First-principles data

We ran SevenNet-l3i5 (machine-learned potential) on a (001)-oriented surface of germanium (Ge) (hydrogen-terminated film, 8.5 Å thick) and found that its surface formation energy with respect to the bulk and H$_2$ molecules is 0.703 J m⁻².